r²SCAN predicts that Al2GaPdLa in Imm2 has a near-Fermi-level density of states (DOS, window half-width ≈ 0.2 eV) of 0.438 states/eV per atom.

MACE-MPA-0 (machine-learned potential) predicts that Pd6SiSb2 in P-62m has a ΔE_f of -0.5 eV per atom.

r²SCAN gives InZn5Zr6 in Immm a calculated energy band gap of 0.0 eV.

r2SCAN+SOC gives Mo on the Pd site (Mo_Pd) in B2 InPd (substituted fraction x = 1/16) a near-Fermi-level density of states (DOS, window half-width ≈ 0.4 eV) of 0.331 states/eV per atom.

r²SCAN predicts that HgMg3Te4 in Pmm2 has a VRH shear modulus G of 13.58 GPa, a Hill-averaged Young's modulus of 36.43 GPa, a frequency of the highest optical mode at Γ in the computed cell of 276.1 cm^-1, an isotropic Poisson ratio (VRH) of 0.341, a speed of sound (longitudinal, polycrystalline) of 3.439 km s⁻¹ and a transverse acoustic velocity v_T in polycrystalline form of 1.690 km s⁻¹.

GGA-PBEsol predicts that the Pb2Lu(101) surface in I4/mmm (14.5 Å thick) has a specific surface energy of 0.7 J/m2.

DD-r2SCANH gives Ca3Zr3Te3S2O16 in P1 (middle pair) a calculated largest E_g near the Fermi energy of 4.042 eV and a calculated energy gap between occupied and unoccupied states of 4.042 eV.

r²SCAN gives the (100) surface of Ba4SbTe2Br in I4/mmm (13.8 Å film) a calculated energy band gap of 1.0 eV.

PET-MAD-S 1.6 (machine-learned potential) predicts that CaRbCsCl4 in I4mm has a VRH shear modulus G of 8.97 GPa, a Hill-averaged Young's modulus of 23.31 GPa, an elastic tensor component C11 of 46.36 GPa, an elastic tensor component C12 of 5.67 GPa, an elastic tensor component C13 of 8.66 GPa and an elastic tensor component C33 of 36.53 GPa.

r²SCAN predicts that Fe on the P site (Fe_P) in Cu2AgPS4 in Pmn21 (substituted fraction x = 1/4) has a lattice parameter a of 7.608 angstrom, a b-axis lattice constant of 6.294 angstrom, a c-axis length of 6.218 angstrom, an average nearest-neighbor distance at the 4-coordinate dopant site of 2.197 angstrom and a change in cell volume per atom of 0.780 %.

r²SCAN predicts that a (010) film of HCdOF (ca. 11 Å thick, in the ordered crystal's own setting, outermost F sites occupied by Br) has an ionization energy of 6.7 eV.

GGA-PBEsol predicts that a neutral vacancy on the Ca sublattice (V_Ca) in CaSrNI in P63mc (supercell size: 32 atoms) has a net μ_spin per cell of 1.999 μ_B and a highest spin magnetic moment among all atomic sites of 0.529 μ_B.

HSE predicts that AgLaO2 in R-3m has a lattice parameter a of 3.813 angstrom, a c-axis length of 18.52 angstrom, a theoretical density of 5.957 g/cc, a mean nearest-neighbour (NN) spacing of 2.142 angstrom and a mean La–neighbor distance (6 nearest neighbors) of 2.435 angstrom.

PET-OMAD-S (machine-learned potential) gives I on the Te site (I_Te) in V3Te in Pm-3n (substituted fraction x = 1/8) a ΔE_sub of 1.9 eV.

MACE-MPA-0 (machine-learned potential) gives Sn3In5Cu4 in I-42m an elastic tensor component C44 of 15.37 GPa, a frequency of the highest optical mode at Γ in the computed cell of 138.9 cm^-1, an isotropic Poisson ratio (VRH) of 0.359, a speed of sound (longitudinal, polycrystalline) of 3.303 km s⁻¹, a transverse acoustic velocity v_T in polycrystalline form of 1.550 km s⁻¹ and a θ_D from elastic constants of 184.3 K.

HSE predicts that a (101) film of Zn2Cu4Ca (approximately 8 Å thick, indexed in the unit cell of the ordered structure) has a calculated energy band gap of 0.0 eV.

vdW-DF2 predicts that ordered Na0.75Li0.25AuBr2 in R-3m has an electron effective mass of 0.42 m_0.

HSE gives the (010) surface of Pb4SnSe4Te in Cm (6.5 Å film) a specific surface energy of 0.4 J/m2.

HSE gives neutral C at an interstitial site (C_i) in NiTa in P4/mmm (nickel-rich, 32 atoms/cell) (remark: doubtful: it includes the strain energy of another functional's geometry) an energy of formation of 0.0 eV.

r²SCAN gives Zr3GeSi in C2/m a lattice parameter a of 10.11 angstrom, a b-axis lattice constant of 10.14 angstrom and a c-axis length of 3.730 angstrom.

r²SCAN predicts that Te on the Si site (Te_Si) (site 4 of 5) in 15R-SiC (substituted fraction x = 1/35) has a ΔE_sub of 7.6 eV.

HSE predicts that the (100) surface of SrCuGaN in P4/nmm (7.5 Å film) has a calculated energy band gap of 0.0 eV.

LDA gives a neutral Ni-on-Ti antisite (Ni_Ti) in NiTiBaAs2 in I-4m2 (25-atom supercell, referenced to the pure elements) (remark: doubtful: it includes the strain energy of another functional's geometry) an energy of formation of 2.2 eV.

MACE-MPA-0 (machine-learned potential) predicts that NdNiSb2 in P4/nmm has an atomic volume of 24 Å³ per atom.

PBEsol+U predicts that Ti7C2N5 in R-3m has a near-Fermi-level density of states (DOS, window half-width ≈ 0.4 eV) of 0.349 states/eV per atom.

SG4 gives Ni4Zr3Si3Ge in Imm2 a near-Fermi-level density of states (DOS, window half-width ≈ 0.4 eV) of 0.411 states/eV per atom and an alloy formation enthalpy from the Immm parent compounds Zr3Ni4Ge4 and Zr3Ni4Si4 of -11.74 meV per atom.

HSE gives C on the O site (C_O) (site 1 of 4) in ZnBa2O3 in C2/c (substituted fraction x = 1/12) a calculated largest E_g near the Fermi energy of 1.790 eV, a calculated energy gap between occupied and unoccupied states of 1.790 eV, a net μ_spin per cell of 2 μ_B and a highest spin magnetic moment among all atomic sites of 1.052 μ_B.

HISS gives In3AlAs4 in P3m1 a calculated largest E_g near the Fermi energy of 1.168 eV and a calculated energy gap between occupied and unoccupied states of 1.168 eV.

GGA-PBEsol predicts that the AlRu2Ta3(110) surface in P4/mmm (6.3 Å thick) has an electron work function of 4.6 eV.

r²SCAN gives a neutral Zn-on-Y antisite (Zn_Y) in Ga2ZnY in P4/mmm (supercell size: 32 atoms) a near-Fermi-level density of states (DOS, window half-width ≈ 0.4 eV) of 0.368 states/eV per atom.

rVV10 predicts that neutral O at an interstitial site (O_i) in VMo2WS8 in P-6m2 (36-atom supercell, referenced to the pure elements) has an energy of formation of 0.7 eV.

LDA gives Cd on the Ni site (Cd_Ni) in B2 AlNi in Pm-3m (substituted fraction x = 1/16) (remark: doubtful: it includes the strain energy of another functional's geometry) a ΔE_sub of 2.7 eV.